Computed values

tetragonal TiAu4 [I4/m], +2.4% biaxial strain in the (110) plane | PET-OMAD-S (machine-learned potential) | volume: 17 A^3/atom
monoclinic Pb4Se2TeS [Cm] | DFT (LDA) (remark: doubtful: the gap is so narrow that the bands may be inverted) | hole effective mass (harmonic mean over directions): 0.085 m_e
tetragonal MgTiGa2 [P4/mmm] | DFT (LDA) | lowest zone-center optical phonon frequency (negative if imaginary): 149.3 cm⁻¹
monoclinic BaMgB2O5 [C2], +0.5% biaxial strain in the (100) plane | hybrid DFT (HSE06) (remark: without LO-TO splitting) | highest phonon wavenumber at q = 0 (without LO–TO splitting): 1393 cm⁻¹